* F$_{6}$KMoNa [P$\bar{3}$1c]: r2SCAN+U calculated E$_{g}$ 1.95 eV
* CaNpS$_{4}$Tl$_{2}$ [P2/m]: HSE06 calculated E$_{g}$ 1.47 eV
* Ag$_{3}$Te [Pm$\bar{3}$m]: r²SCAN calculated E$_{g}$ 0.00 eV
* AuO$_{6}$Y$_{3}$ [P$\bar{1}$]: HSE06 calculated E$_{g}$ 3.60 eV